Calculated properties

- W3Te2 [I4/mmm]: optB86b-vdW average volume per atom 20 Å^3/atom
- Pt2Bi3Te [P-3m1], (0001) surface: r²SCAN+D4 WF 4.0 eV